Simulation summary

Within HSE06@PBE, SrSnZr2O6 (No. 123) is found to have a calculated band gap of 4.2 eV. Zr3O (No. 182) was studied in GGA-PBE, where its E_form equals -1.4 eV atom⁻¹.